- OH-terminated amorphous SiO2 (4.1 OH nm⁻²), reaction [C4H10O2Si]H* + MoCl5 → [C4H10O2Si]MoCl4* + HCl at a full inhibitor layer of butyltrihydroxysilane (bound by Si(nBu)(OH)3 + H* → SiC4H11O2* + H2O; 2.8 per nm²), less one molecule per cell,, A = 1.45 nm² per cell: HSE06-D3(BJ)//r2SCAN+rVV10 (remark: not checked against measurements; an unconfirmed saddle; one patch of a glass that a learned potential made; the slab has a lower form) transition-state energy (relative to the separated reactants) -0.27 eV, activation barrier (from the adsorbed state) 1.18 eV
- bare (110) face of tungsten, reaction [C2H5O]* + HfI4 → I* + [C2H5O]HfI3 at a full inhibitor layer of ethanol (bound by EtOH → C2H5O* + ½ H2; 6.7 per nm²), A = 1.48 nm² per cell: rev-vdW-DF2//r2SCAN+rVV10 (remark: not checked against measurements; a lower path may exist; from a constrained structure, not a true saddle) transition-state energy (relative to the separated reactants) 0.29 eV, activation barrier (from the adsorbed state) 0.82 eV